The (001) surface plane of double perovskite NaNd2IrO6 (terminated by 2 O over NaIr, from the bulk band edges) was studied in r2SCAN (remark: 4f levels left out), where its ionization potential equals 4.96 eV.